pristine Pt(111), surface Pt atom (bonded to 9 Pt, and to N of the adsorbate; 0.1 Å above the adsorbate-free surface's top heavy atom; one of 2 alike) beside reacted SiH(NMe2)3 (split into C6H18N3Si (on Pt) and H (on Pt)), coverage 0.94 per nm²
functional: RPBE ΔSCF on r2SCAN+rVV10 geometries
remark: its lab check passed, but had no case like this; other products may be lower
Pt 4f7/2 binding energy (referenced to the Fermi level, calibrated to one measured line): 71.26 eV
Pt 4f7/2 CLS relative to the substrate component: 0.20 eV